First-principles data

Calculations on chalcopyrite BeGeAs$_2$ with HSE yield an a-axis lattice thermal conductivity at room temperature (BTE, HSE06) of 50.96 W m-1 K-1, a lattice thermal conductivity along the b axis at room temperature from the Boltzmann transport equation with HSE06 of 50.96 W m-1 K-1, a phonon thermal conductivity along c at room temperature from Boltzmann transport calculations with the HSE06 hybrid functional of 49.87 W m-1 K-1, a phonon MFP at 50% of cumulative κ$_L$ at room temperature from the HSE06 Boltzmann transport equation of 508.4 nm, a Tr(κ$_L$)/3 of the isotope-pure crystal at room temperature from the phonon Boltzmann equation with HSE06 of 53.49 W m-1 K-1 and a four-phonon scattering fraction for heat-carrying phonons at room temperature (BTE, HSE06) of 5.9 %.
With HSE, we obtain for ordered Mg$_{0.2}$Hg$_{0.8}$Te (space group I$\bar{4}$m2, no. 119) (remark: k-mesh untested) an a-axis lattice thermal conductivity at room temperature (BTE, HSE06) of 1.13 W m-1 K-1, a lattice thermal conductivity along the b axis at room temperature from the Boltzmann transport equation with HSE06 of 1.13 W m-1 K-1, a phonon thermal conductivity along c at room temperature from Boltzmann transport calculations with the HSE06 hybrid functional of 0.88 W m-1 K-1, a Tr(κ$_L$)/3 of the isotope-pure crystal at room temperature from the phonon Boltzmann equation with HSE06 of 1.05 W m-1 K-1 and a HSE06 BTE lattice thermal conductivity κ$_L$ in the best-conducting direction at room temperature of 1.13 W m-1 K-1.
With HSE, we obtain for Cu$_2$CdSiTeSe$_3$ (space group Cm, no. 8) an a-axis lattice thermal conductivity at room temperature (BTE, HSE06) of 3.19 W m-1 K-1, a lattice thermal conductivity along the b axis at room temperature from the Boltzmann transport equation with HSE06 of 3.19 W m-1 K-1, a phonon thermal conductivity along c at room temperature from Boltzmann transport calculations with the HSE06 hybrid functional of 2.89 W m-1 K-1, a phonon MFP at 50% of cumulative κ$_L$ at room temperature from the HSE06 Boltzmann transport equation of 127.3 nm, a Tr(κ$_L$)/3 of the isotope-pure crystal at room temperature from the phonon Boltzmann equation with HSE06 of 3.13 W m-1 K-1 and a four-phonon scattering fraction for heat-carrying phonons at room temperature (BTE, HSE06) of 15.5 %.
Calculations on Na$_2$GeO$_3$ (space group Cmc2$_1$, no. 36) with HSE yield an a-axis lattice thermal conductivity at room temperature (BTE, HSE06) of 4.06 W m-1 K-1, a lattice thermal conductivity along the b axis at room temperature from the Boltzmann transport equation with HSE06 of 4.23 W m-1 K-1, a phonon thermal conductivity along c at room temperature from Boltzmann transport calculations with the HSE06 hybrid functional of 5.16 W m-1 K-1, a phonon MFP at 50% of cumulative κ$_L$ at room temperature from the HSE06 Boltzmann transport equation of 23.4 nm, a Tr(κ$_L$)/3 of the isotope-pure crystal at room temperature from the phonon Boltzmann equation with HSE06 of 4.51 W m-1 K-1 and a four-phonon scattering fraction for heat-carrying phonons at room temperature (BTE, HSE06) of 11.5 %.
With HSE, we obtain for Sr2ScSbO6 (space group P21/c) an a-axis lattice thermal conductivity at room temperature (BTE, HSE06) of 3.53 W m-1 K-1, a lattice thermal conductivity along the b axis at room temperature from the Boltzmann transport equation with HSE06 of 3.83 W m-1 K-1, a phonon thermal conductivity along c at room temperature from Boltzmann transport calculations with the HSE06 hybrid functional of 3.52 W m-1 K-1, a phonon MFP at 50% of cumulative κ$_L$ at room temperature from the HSE06 Boltzmann transport equation of 24.0 nm, a Tr(κ$_L$)/3 of the isotope-pure crystal at room temperature from the phonon Boltzmann equation with HSE06 of 3.64 W m-1 K-1 and a four-phonon scattering fraction for heat-carrying phonons at room temperature (BTE, HSE06) of 12.2 %.
Calculations on Rb$_2$NaCrF$_6$ (space group Fm$\bar{3}$m, no. 225) with HSE (remark: without scattering by spins) yield an a-axis lattice thermal conductivity at room temperature (BTE, HSE06) of 2.03 W m-1 K-1, a lattice thermal conductivity along the b axis at room temperature from the Boltzmann transport equation with HSE06 of 2.03 W m-1 K-1, a phonon thermal conductivity along c at room temperature from Boltzmann transport calculations with the HSE06 hybrid functional of 2.03 W m-1 K-1, a Tr(κ$_L$)/3 of the isotope-pure crystal at room temperature from the phonon Boltzmann equation with HSE06 of 2.04 W m-1 K-1 and a HSE06 BTE lattice thermal conductivity κ$_L$ in the best-conducting direction at room temperature of 2.03 W m-1 K-1.
Calculations on spinel ZnIn2O4 (space group Fd-3m) with HSE yield an a-axis lattice thermal conductivity at room temperature (BTE, HSE06) of 17.13 W m-1 K-1, a lattice thermal conductivity along the b axis at room temperature from the Boltzmann transport equation with HSE06 of 17.13 W m-1 K-1, a phonon thermal conductivity along c at room temperature from Boltzmann transport calculations with the HSE06 hybrid functional of 17.13 W m-1 K-1, a phonon MFP at 50% of cumulative κ$_L$ at room temperature from the HSE06 Boltzmann transport equation of 112.6 nm, a Tr(κ$_L$)/3 of the isotope-pure crystal at room temperature from the phonon Boltzmann equation with HSE06 of 17.30 W m-1 K-1 and a four-phonon scattering fraction for heat-carrying phonons at room temperature (BTE, HSE06) of 4.8 %.
With HSE, we obtain for BaMgO2 (space group P3121) an a-axis lattice thermal conductivity at room temperature (BTE, HSE06) of 3.91 W m-1 K-1, a lattice thermal conductivity along the b axis at room temperature from the Boltzmann transport equation with HSE06 of 3.91 W m-1 K-1, a phonon thermal conductivity along c at room temperature from Boltzmann transport calculations with the HSE06 hybrid functional of 4.03 W m-1 K-1, a phonon MFP at 50% of cumulative κ$_L$ at room temperature from the HSE06 Boltzmann transport equation of 65.4 nm, a Tr(κ$_L$)/3 of the isotope-pure crystal at room temperature from the phonon Boltzmann equation with HSE06 of 3.97 W m-1 K-1 and a four-phonon scattering fraction for heat-carrying phonons at room temperature (BTE, HSE06) of 7.1 %.
Calculations on CuZn$_2$V$_2$O$_8$ (space group P$\bar{1}$, no. 2) with HSE (remark: without scattering by spins) yield an a-axis lattice thermal conductivity at room temperature (BTE, HSE06) of 6.77 W m-1 K-1, a lattice thermal conductivity along the b axis at room temperature from the Boltzmann transport equation with HSE06 of 5.81 W m-1 K-1, a phonon thermal conductivity along c at room temperature from Boltzmann transport calculations with the HSE06 hybrid functional of 4.02 W m-1 K-1, a Tr(κ$_L$)/3 of the isotope-pure crystal at room temperature from the phonon Boltzmann equation with HSE06 of 5.56 W m-1 K-1 and a HSE06 BTE lattice thermal conductivity κ$_L$ in the best-conducting direction at room temperature of 7.15 W m-1 K-1.
As measured, CuAlO2 (R-3m) has a thermal conductivity of 3.5 W/(m K) (delafossite, 298 K, bulk material) and a thermal conductivity of 3.5 W/(m K) (delafossite, 298 K). Calculations on delafossite CuAlO$_2$ (space group R$\bar{3}$m, no. 166) with HSE yield an a-axis lattice thermal conductivity at room temperature (BTE, HSE06) of 53.64 W m-1 K-1, a lattice thermal conductivity along the b axis at room temperature from the Boltzmann transport equation with HSE06 of 53.64 W m-1 K-1, a phonon thermal conductivity along c at room temperature from Boltzmann transport calculations with the HSE06 hybrid functional of 77.10 W m-1 K-1, a phonon MFP at 50% of cumulative κ$_L$ at room temperature from the HSE06 Boltzmann transport equation of 94.4 nm, a Tr(κ$_L$)/3 of the isotope-pure crystal at room temperature from the phonon Boltzmann equation with HSE06 of 62.53 W m-1 K-1 and a four-phonon scattering fraction for heat-carrying phonons at room temperature (BTE, HSE06) of 9.0 %.
Calculations on Ca$_2$V$_3$O$_8$ (space group C2/m, no. 12) with HSE (remark: without scattering by spins, k-mesh untested) yield an a-axis lattice thermal conductivity at room temperature (BTE, HSE06) of 4.98 W m-1 K-1, a lattice thermal conductivity along the b axis at room temperature from the Boltzmann transport equation with HSE06 of 4.72 W m-1 K-1, a phonon thermal conductivity along c at room temperature from Boltzmann transport calculations with the HSE06 hybrid functional of 5.69 W m-1 K-1, a Tr(κ$_L$)/3 of the isotope-pure crystal at room temperature from the phonon Boltzmann equation with HSE06 of 5.13 W m-1 K-1 and a HSE06 BTE lattice thermal conductivity κ$_L$ in the best-conducting direction at room temperature of 5.71 W m-1 K-1.
With HSE, we obtain for K2NiF4-type Ca$_2$SiO$_4$ (space group I4/mmm, no. 139) an a-axis lattice thermal conductivity at room temperature (BTE, HSE06) of 16.85 W m-1 K-1, a lattice thermal conductivity along the b axis at room temperature from the Boltzmann transport equation with HSE06 of 16.85 W m-1 K-1, a phonon thermal conductivity along c at room temperature from Boltzmann transport calculations with the HSE06 hybrid functional of 12.28 W m-1 K-1, a phonon MFP at 50% of cumulative κ$_L$ at room temperature from the HSE06 Boltzmann transport equation of 32.6 nm, a Tr(κ$_L$)/3 of the isotope-pure crystal at room temperature from the phonon Boltzmann equation with HSE06 of 15.52 W m-1 K-1 and a four-phonon scattering fraction for heat-carrying phonons at room temperature (BTE, HSE06) of 7.8 %.